First-principles data

wurtzite GaN in P63mc, Ca on Ga's site next to Sc on Ga's site, charge -1 by r2SCAN (remark: such values missed their lab check, which had only other elements) -> initial-state chemical shift of the gallium 2p binding energy for one atom 2.8 Å from the centre of the defect, referenced to the perfect lattice -0.53 eV, initial-state chemical shift of the gallium 2p binding energy for one atom 3.9 Å from the centre of the defect, referenced to the perfect lattice -0.19 eV, initial-state contribution to the Ga 2p XPS binding-energy shift from the pristine crystal, averaged over 2 atoms 4.2 Å from the defect centre -0.28 eV, initial-state contribution to the Ga 2p XPS binding-energy shift from the pristine crystal, averaged over 2 atoms 4.6 Å from the defect centre -0.24 eV